DFT results

1. Lu3SnSe2 [Immm], (130) surface: r2SCAN surface energy 0.58 J/m²